{"compound": "Co₄FeAgO₈", "space_group": "R3m, No. 160", "method": "PBE+U", "highest spin magnetic moment among all atomic sites [Bohr magnetons]": 4.200}
{"compound": "Mn2ZrTiO6", "space_group": "R3", "system": "-1.5% biaxial strain in the (0001) plane", "method": "revPBE", "highest spin magnetic moment among all atomic sites [Bohr magnetons]": 4.178}
{"compound": "cubic cobaltosic oxide", "system": "(111) biaxial strain, ε = +2.4%", "observed": "unstrained Co3O4 (Fd-3m): ordered moment = 3.25 μB (for Co, 4.2 K, Co2+ site)", "method": "PW91", "highest spin magnetic moment among all atomic sites [Bohr magnetons]": 2.275}
{"compound": "MnV2Cr3C8", "space_group": "Pmm2", "method": "PBE", "highest spin magnetic moment among all atomic sites [Bohr magnetons]": 2.520}
{"compound": "Mn₂CaAs₂", "space_group": "P3̄m1, No. 164", "system": "(0001) biaxial strain, ε = +2%", "method": "PBE", "highest spin magnetic moment among all atomic sites [Bohr magnetons]": 3.720, "strain-induced change in total energy [meV per atom]": 5.292, "average in-plane stress (tensile positive) [GPa]": 2.162}
{"compound": "AlCoMnMo", "space_group": "P4̄3m, No. 215", "method": "PBE", "highest spin magnetic moment among all atomic sites [Bohr magnetons]": 0.960}
{"compound": "VCoCdO₄", "space_group": "Pmmn, No. 59", "method": "PBE+U", "highest spin magnetic moment among all atomic sites [Bohr magnetons]": 2.670}
{"compound": "CuMn₅F₁₂", "space_group": "Cmmm, No. 65", "method": "r2SCAN", "highest spin magnetic moment among all atomic sites [Bohr magnetons]": 4.620}
{"compound": "NaMn5F12", "space_group": "Cmmm", "method": "PBE+U", "highest spin magnetic moment among all atomic sites [Bohr magnetons]": 4.670}
{"compound": "antifluorite K2ReBr6", "space_group": "Fm-3m", "method": "r2SCAN", "remark": "not the ground state", "highest spin magnetic moment among all atomic sites [Bohr magnetons]": 2.516}
{"compound": "Eu₂MgBSi₂", "space_group": "Fddd, No. 70", "method": "PBE+U", "highest spin magnetic moment among all atomic sites [Bohr magnetons]": 6.760}
{"compound": "V₂PbCa₂O₈", "space_group": "R3m, No. 160", "method": "PBE+U", "highest spin magnetic moment among all atomic sites [Bohr magnetons]": 0.000}
{"compound": "Ni5Ga3Ge2", "space_group": "Cmcm", "method": "PBE", "highest spin magnetic moment among all atomic sites [Bohr magnetons]": 0.000}
{"compound": "CoAgNaO₂", "space_group": "C2/m, No. 12", "method": "r2SCAN", "highest spin magnetic moment among all atomic sites [Bohr magnetons]": 2.510}
{"compound": "Ga₁₀Ni₂Gd", "space_group": "Cmcm, No. 63", "method": "PBE+U", "highest spin magnetic moment among all atomic sites [Bohr magnetons]": 6.930}
{"compound": "hedenbergite (FeCaSi₂O₆)", "system": "↑↓↑↓ spin stacking of (001) planes", "method": "r2SCAN", "highest spin magnetic moment among all atomic sites [Bohr magnetons]": 3.647}
{"compound": "Ti₂WVO₈", "space_group": "Pmmm, No. 47", "system": "keeping the HfWTi₂O₈ lattice", "method": "PBEsol", "remark": "doubtful: differences from other cells or methods may come from unequal k-meshes, smearings or other settings", "highest spin magnetic moment among all atomic sites [Bohr magnetons]": 1.085}
{"compound": "inverse spinel nickel gallium oxide", "space_group": "Imma, No. 74", "method": "PBE+U", "highest spin magnetic moment among all atomic sites [Bohr magnetons]": 1.770}
{"compound": "ZrFe4Si2", "space_group": "P42/mnm", "method": "PBE", "highest spin magnetic moment among all atomic sites [Bohr magnetons]": 1.000}
{"compound": "ScVI6", "space_group": "P-31m", "method": "HSE06", "highest spin magnetic moment among all atomic sites [Bohr magnetons]": 2.100}
{"compound": "layered perovskite dipotassium manganese tetrafluoride", "observed": "ordered moment = 4.54 μB (K2NiF4 type, single crystal, for Mn, 4.2 K, neutron scattering)", "method": "PBEsol+U", "highest spin magnetic moment among all atomic sites [Bohr magnetons]": 4.688}
{"compound": "Pd₄LaGd", "space_group": "F4̄3m, No. 216", "method": "LDA", "highest spin magnetic moment among all atomic sites [Bohr magnetons]": 6.858}
{"compound": "TiY₃O₆", "space_group": "P6̄2m, No. 189", "system": "+2% biaxial strain in (0001), no Poisson relaxation", "method": "HSE03", "highest spin magnetic moment among all atomic sites [Bohr magnetons]": 0.720}
{"compound": "olivine-type CoCaGeO₄", "method": "r2SCAN", "highest spin magnetic moment among all atomic sites [Bohr magnetons]": 2.700}
{"compound": "CrIn₂O₅", "space_group": "Cmcm, No. 63", "method": "PBE+U", "highest spin magnetic moment among all atomic sites [Bohr magnetons]": 2.170}
{"compound": "CoEuGe₂", "space_group": "Immm, No. 71", "method": "PBE+U", "highest spin magnetic moment among all atomic sites [Bohr magnetons]": 6.720}
{"compound": "Ni₄EuBaP₄", "space_group": "C2/m, No. 12", "system": "+2.4% biaxial strain in (100), no Poisson relaxation", "method": "PBEsol", "highest spin magnetic moment among all atomic sites [Bohr magnetons]": 6.514, "strain-induced change in total energy [meV per atom]": 11.67, "average in-plane stress (tensile positive) [GPa]": 4.717}
{"compound": "RbMnOF3", "space_group": "Pbam", "method": "PBE+U", "highest spin magnetic moment among all atomic sites [Bohr magnetons]": 3.730}
{"compound": "IrFe₂NiO₆", "space_group": "P1̄, No. 2", "method": "r2SCAN", "highest spin magnetic moment among all atomic sites [Bohr magnetons]": 4.000}
{"compound": "Fe₂Bi₂Rb₂O₇", "space_group": "P3̄m1, No. 164", "method": "r2SCAN", "highest spin magnetic moment among all atomic sites [Bohr magnetons]": 3.940}
{"compound": "chromium(III) nitride", "space_group": "I4/mmm, No. 139", "system": "(001) biaxial strain, ε = +2.4%", "observed": "unstrained CrN (phase not stated): ordered moment = 2.36 μB (for Cr, 4.2 K, low-temperature distorted phase, neutron diffraction)", "method": "LDA", "highest spin magnetic moment among all atomic sites [Bohr magnetons]": 1.652, "strain-induced change in total energy [meV per atom]": 20.45, "average in-plane stress (tensile positive) [GPa]": 15.96}
{"compound": "FeVF₆", "space_group": "P4₂/mcm, No. 132", "method": "PBE+U", "highest spin magnetic moment among all atomic sites [Bohr magnetons]": 4.420}